Computed values

compound & system & theory & remark & ΔG at 25 °C [kJ mol⁻¹] \\
\hline
reaction of HF with SiF$_{2}$(OH)(NHSiH$_{3}$) in water to give SiH$_{3}$(NH$_{2}$) and SiF$_{3}$(OH) & 1 mol dm⁻³ in pure water, undissociated forms, no explicit solvent & ωB97M-V/C-PCM//B3LYP-D4 & checked against only a few measurements & -54.2 \\
the aqueous reaction H2O + [Si(O)(OH)2(OSiH3)]⁻ → SiH3(OH) + [Si(O)(OH)3]⁻ & undissociated molecules at 1 mol/L in pure water, no explicit solvent & ωB97M-V/C-PCM//B3LYP-D4 & checked against only a few measurements & 8.7 \\